DFT results

NiZnAl4 (I41/amd)
functional: r2SCAN, from the Fermi surface
direction-averaged plasma frequency: 6.76 eV

Co₂Al (No. 164)
functional: r2SCAN, from the Fermi surface
direction-averaged plasma frequency: 5.72 eV

ZrCoSi (No. 62)
functional: r2SCAN, from the Fermi surface
direction-averaged plasma frequency: 1.85 eV

SrPd₂Al₉ (No. 141)
functional: r2SCAN, from the Fermi surface
direction-averaged plasma frequency: 3.58 eV

Fe₄Al₃ (No. 1)
functional: r2SCAN, from the Fermi surface
direction-averaged plasma frequency: 1.45 eV

Co₂Al₉ (No. 14)
functional: r2SCAN, from the Fermi surface
direction-averaged plasma frequency: 3.14 eV

MnNi₆Zn (No. 123)
functional: r2SCAN, from the Fermi surface
direction-averaged plasma frequency: 5.52 eV

Er₂OsAl₃ (No. 194)
functional: r2SCAN, from the Fermi surface
direction-averaged plasma frequency: 2.57 eV

FeAl₅ (No. 140)
functional: r2SCAN, from the Fermi surface
direction-averaged plasma frequency: 2.68 eV

FeB-type TiSi
functional: r2SCAN, from the Fermi surface
direction-averaged plasma frequency: 2.47 eV

HoCoGe (No. 62)
functional: r2SCAN, from the Fermi surface
direction-averaged plasma frequency: 2.12 eV

Hf₂Co₂Ga (No. 127)
functional: r2SCAN, from the Fermi surface
direction-averaged plasma frequency: 2.90 eV

Zr₂Ta₄Al₇ (No. 166)
functional: r2SCAN, from the Fermi surface
direction-averaged plasma frequency: 3.09 eV

ErNi₃Al₉ (No. 155)
functional: r2SCAN, from the Fermi surface
direction-averaged plasma frequency: 3.35 eV

La3Co2Al3 (C2/m)
functional: r2SCAN, from the Fermi surface
direction-averaged plasma frequency: 2.38 eV

Lu₆Cu₂₃ (No. 225)
functional: r2SCAN, from the Fermi surface
direction-averaged plasma frequency: 3.93 eV

Nd₃Ni₆Ga₂ (No. 229)
functional: r2SCAN, from the Fermi surface
direction-averaged plasma frequency: 2.04 eV

CaCuSb (No. 194)
functional: r2SCAN, from the Fermi surface
direction-averaged plasma frequency: 0.38 eV

breithauptite (NiSb) (P63/mmc)
functional: r2SCAN, from the Fermi surface
direction-averaged plasma frequency: 6.46 eV

VCu₂ (No. 129)
functional: r2SCAN, from the Fermi surface
direction-averaged plasma frequency: 5.45 eV

RhSb (Pnma)
functional: r2SCAN, from the Fermi surface
direction-averaged plasma frequency: 3.54 eV

Cu15Al4Sn (P4/mmm)
functional: r2SCAN, from the Fermi surface
direction-averaged plasma frequency: 7.52 eV

ThCoGa (No. 189)
functional: r2SCAN, from the Fermi surface
direction-averaged plasma frequency: 3.01 eV

Ti₂Ta₄Al₇ (No. 166)
functional: r2SCAN, from the Fermi surface
direction-averaged plasma frequency: 2.95 eV

MnCo5Ga2 (I4/mmm)
functional: r2SCAN, from the Fermi surface
direction-averaged plasma frequency: 4.91 eV

ScNi2Ga (P63/mmc)
functional: r2SCAN, from the Fermi surface
direction-averaged plasma frequency: 4.85 eV

YSc₃Ni₄ (No. 166)
functional: r2SCAN, from the Fermi surface
direction-averaged plasma frequency: 4.65 eV

CrAl₃ (No. 139)
functional: r2SCAN, from the Fermi surface
direction-averaged plasma frequency: 4.36 eV

Nb2Be17 (R-3m)
functional: r2SCAN, from the Fermi surface
direction-averaged plasma frequency: 4.44 eV

Mn3Co4Al (I4/mmm)
functional: r2SCAN, from the Fermi surface
direction-averaged plasma frequency: 2.34 eV

Ni3Cu2Al (P4mm)
functional: r2SCAN, from the Fermi surface
direction-averaged plasma frequency: 3.50 eV

Sc₆Co₅ (No. 71)
functional: r2SCAN, from the Fermi surface
direction-averaged plasma frequency: 2.37 eV